First-principles data

Calculations on Au on B's site in TiB2 (P6/mmm) with DFT-r2SCAN yield a q_Bader(Au) of -1.63 e, a μ(Au) of 0 μ_B, a defect relaxation volume of 19.1 Å^3, a shortest Au-B interatomic distance of 2.00 Å and a shortest Au-Ti interatomic distance of 2.52 Å.
Calculations on the reaction SiCH3* → CH3* + Si* on Si/Ti-terminated C54-TiSi2(131) (axes a < b < c) with RPBE//rev-vdW-DF2 (remark: not checked against measurements) yield a ΔE_r (each adsorbed species calculated separately) of 0.26 eV.
Calculations on an ordered monolayer of the thiol C4H10S (R-SH → RS* + ½ H2, R = butyl) on unfunctionalized TiC(100) (5.36 molecules/nm², 1 per cell) with rev-vdW-DF2 (remark: this kind of calculation missed its lab check; such changes were mostly too negative) yield a WF shift vs. uncoated substrate of -2.12 eV.
Calculations on a Ga atom (bonded to 4 O at 1.82 to 1.89 Å) in a-InGaO (In:Ga = 1:1) (quenched structure 7, no defects) with DFT-r2SCAN (remark: such values missed their lab check; a learned potential made the glass) yield a ⁷¹Ga quadrupole coupling C_Q (eQV_zz/h) of 12.6 MHz and an asymmetry η_Q of the quadrupole coupling tensor of 0.56.
Calculations on the reaction Ru(dmpd)2* → Ru(CH3C(CH)CHC(CH2)CH3)(dmpd)* + H* on Ru(0001) precovered with 1.3 dmpd per nm² (1.59 nm² cell, dmpd: 2,4-dimethylpentadienyl) with harmonic transition-state theory on optB88-vdW//rev-vdW-DF2 (remark: the same calculation in rev-vdW-DF2 missed its lab check on clean surfaces' barriers; any barrier to entering the layer is left out; may be too fast, as any rise to the separated fragments isn't counted) yield a log10 of the reactive sticking probability at 300 °C, assuming no blocking by the layer of 0.0.
With TASK, we obtain for N-on-O substitutional defect near the amorphous Al2O3/amorphous InGaZnO4 heterointerface (0.4 Å from interface 2 in a-Al2O3, coordinated by 2 Al and 2 In) (remark: one site in one model; shallow levels aren't counted; includes a wider rearrangement of the stack; a more oxidized form may be more stable) a stable charge state at the a-InGaZnO4 VBM of 5 e and a q(E_F = E_CBM), a-InGaZnO4 of -1 e.
With DFT-r2SCAN, we obtain for an O atom (bonded to 3 In; 3.21 Å from the defect) at an O vacancy holding one H (charge -1; as H on metal; the missing O was bonded to 2 In and 1 Ga; nearest metals In at 1.9 Å, In at 2.0 Å, Ga at 2.8 Å, In at 3.4 Å and In at 3.4 Å) in a-InGaO (In:Ga = 2:1) (remark: such values missed their lab check; a learned potential made the glass; it may ionize in a larger cell; metals trap two of the electrons, and in HSE06 such forms are almost never as stable as charge +1; includes a lasting rearrangement of the glass) a ¹⁷O NMR quadrupolar coupling parameter C_Q of 3.06 MHz and an asymmetry η_Q of the quadrupole coupling tensor of 0.78.
With B3LYP-D4/C-PCM, we obtain for the second transition state in the aqueous cleavage of the Si-O bond of SiH(SiH3)2-OH (a cluster model of silicon) by OH⁻ (3 further explicit waters, etchant at 1 mol/L, associative path; at this point: Si-O breaks and H transfer) an interatomic distance r(Si-O) for the bond to the departing group of 2.503 Å and an imaginary frequency (absolute value) of 63 cm^-1.
Calculations on cubic BN (F-43m) doped with C on 1.56% of the N sites (1.3×10²¹ cm⁻³) (neutral dopants in a periodic supercell, lattice constants fixed at the undoped r2SCAN values, 3m site symmetry, without SOC) with LAK on r2SCAN geometries (remark: not checked against measurements; another form is close in energy, and other methods may prefer it; other states lie between the host-like edges) yield a calculated HOMO–LUMO gap of the doped supercell over the sampled k-points of 0.158 eV.
With rev-vdW-DF2, we obtain for the conversion of surface-bound HCOOH to surface-bound CHOH and one O adatom on Rh(111) with acac preadsorbed at an areal density of 1.3 nm⁻² (1.57 nm² cell, acac: acetylacetonate) (remark: this method missed its lab check on clean surfaces' barriers; the barrier may be too high, as the path starts above the reactants' lowest state; the clean surface's value is doubtful; the clean surface's cell may differ in width) a ΔΔE_TS (covered − clean, each vs. gas phase) of -0.09 eV.
With optB88-vdW on rev-vdW-DF2 geometries, we obtain for an ordered monolayer of the alkyne C8H6 (R-C≡CH → RCC* + ½ H2, R = phenyl) on bare Cu(100) (5.26 molecules per nm², 2 per cell) (remark: not checked against measurements; noisy by about 0.05 eV) a substrate work function before coating of 4.83 eV.
With HSE06 at r2SCAN's lattice, we obtain for Al on Si's site next to P on Si's site in 4H-SiC (P63mc) (4H polytype, charge 0, C1 symmetry, atom: the defect's P, with 4 C as neighbours) an Einstein wavenumber ν̃_E in the stiffest direction with the remaining atoms held fixed of 549 cm^-1.